Simulation summary

1. a-InGaZnO₄ at a low density of 4.75 g/cm³, O atom (bonded to 2 In, 1 Ga and 1 Zn at 1.87 to 2.22 Å), defect-free, quenched sample 4: LAK on r²SCAN geometries (remark: such values missed their lab check; a learned potential made the glass) C_Q (e²qQ/h) of ¹⁷O -2.18 MHz
2. amorphous In-Ga-Zn oxide (In:Ga:Zn = 2:1:1), O atom (bonded to 2 In and 2 Zn at 2.00 to 2.18 Å), defect-free, quenched sample 5: r²SCAN with semicore states (remark: such values missed their lab check; a learned potential made the glass) C_Q (e²qQ/h) of ¹⁷O -2.62 MHz